DFT results

Q: What does r²SCAN-L give for neutral B_Ni in Mg2Ni3B [R-3m] (pure-element reservoirs, 24-atom supercell) (remark: doubtful: it includes the strain energy of another functional's geometry)?
A: The ΔEf is 1.0 eV.

Q: What does HSE06 give for a neutral In vacancy (site 5 of 7) in In7AlP4As4 [Pm] (32-atom cell, from the pure elements) (remark: doubtful: it includes the strain energy of another functional's geometry)?
A: The ΔEf is 4.7 eV.

Task: estimate the SevenNet-0 (machine-learned potential) result for neutral V_Ga (11-fold site) in Rh3Ga4 [R-3m] (rhodium-rich, 28 atoms/cell).
Answer: ΔEf 0.8 eV

Q: What does r²SCAN+rVV10 give for a neutral Zn vacancy (site 2 of 2) in MnNiZn6 [P4/mmm] (32-atom cell, from the pure elements)?
A: The ΔEf is 1.2 eV.